According to HSE06 + Boltzmann transport with a constant mean free path, LiPt7 (Fm-3m) (r2SCAN structure) (remark: the same calculation in r2SCAN missed its lab check; the mean Hall coefficient's sign depends on the scattering that is assumed) has an ordinary weak-field Hall coefficient at 295 K (negative if electron-like) of 0.197 ×10⁻¹⁰ m³/C.